Computed values

Compound & Symmetry & System & Functional & Remark & Result \\
\hline
KAgIn2S4 & I-42m & - & PBEsol & - & density 3.92 g/cm³; energy above competing phases 99 meV/atom \\
monoclinic Hf2ON2 & #15 & (20-1) face & r²SCAN & - & surface energy 1.83 J/m2 \\
tetragonal ThNiGe & #129 & - & r²SCAN & the magnetic order is undecided & largest atomic moment 0.09 μB; magnetisation 0.06 T; size of the spin polarisation at Fermi level 9 % \\
hexagonal GeW2AsSe4 & #174 & - & r²SCAN & - & volume 23.3 Å³/atom \\
hexagonal Sc5Ge3 & #193 & elements: metals & r²SCAN & another defect is cheaper & energy of the cheapest swap of two unlike atoms 5.14 eV \\
tetragonal BaSiP2 & #122 & - & HSE06 & - & computed band gap 1.41 eV \\
Zn4PS2Br & Pmn21 & (110) surface & r²SCAN & - & ionization energy 5.95 eV \\
orthorhombic La15RuO16Se4S8 & #25 & (101) face & r²SCAN & - & surface energy 0.77 J/m2 \\
cubic Sc2OsGa & #225 & - & r²SCAN & - & density 8.39 g/cm³; energy above competing phases 63 meV/atom; cohesive energy 5.33 eV/atom; states at Fermi level 0.48 per eV per atom \\
Tl2CS3 & Cmcm & (311) surface & r2SCAN+rVV10 & - & surface energy 0.24 J/m2 \\
tetragonal TlAgTe2 & #129 & - & r2SCAN+rVV10 & - & density 8.02 g/cm³; energy above competing phases -4 meV/atom; cohesive energy 2.82 eV/atom; states at Fermi level 0.41 per eV per atom \\
orthorhombic HgCd2F6 & #71 & - & DD-RSH-CAM with spin-orbit coupling & - & computed excess of the least direct gap over the band gap by DD-RSH-CAM 0.02 eV \\
sulvanite-type copper vanadium selenide & - & - & r²SCAN & - & energy of formation -0.58 eV/atom \\
hexagonal tin monoarsenide (SnAs) & #194 & - & r2SCAN+rVV10 & - & volume 29.3 Å³/atom \\
hexagonal HgNb8P4Se8 & #187 & - & r2SCAN+rVV10 & - & density 6.49 g/cm³; cohesive energy 5.26 eV/atom; states at Fermi level 0.326 per eV per atom \\
SrCa2CdO4 & R-3m & - & r²SCAN & - & bulk modulus 116 GPa \\